## a-InGaZnO4 obtained at a quenching rate of 3 K ps⁻¹, O atom (of a hydroxyl; neighbours Zn at 1.96 Å (which has 4 O), In at 2.17 Å (6 O); H at 0.983 Å; 0.98 Å from the defect) at interstitial H (charge +1; as a hydroxyl; nearest metals Zn at 2.3 Å, Ga at 2.4 Å, In at 2.5 Å, In at 2.8 Å and Zn at 3.0 Å), spectrum broadened by 1 eV, photon energies calibrated using the experimental ZnO peak
r²SCAN with half a core hole results
remark: not checked against measurements; a learned potential made the glass; includes a lasting rearrangement of the glass
X-ray absorption cross-section σ at O K-edge peak 1 of 2: 0.69 Mb
cross section at the 2nd of 2 maxima in the O K-edge NEXAFS: 1.72 Mb